Simulation summary

[r²SCAN+rVV10 on rescaled r²SCAN geometries] tetragonal Ti2CN (I4_1/amd), bound F–vacancy pair, with the vacancy on the C site,, 6 Ti adjacent to F, one N atom relocated from its regular position to one of the C sites (remark: not checked against measurements; the lowest interstitial has a host atom off its site, which may take a high barrier to reach; in the undisturbed crystal it would dissolve less, bind to vacancies much more strongly and perhaps move faster; the lone vacancy reconstructs, with one N atom moved from its own site to a site of C): binding energy Eb between the vacancy and the F interstitial (zero-point vibrations omitted, positive if binding is favourable) = 5.19 eV, Eb(F–vacancy) for interstitial F (positive = bound, incl. r²SCAN ZPE) = 5.20 eV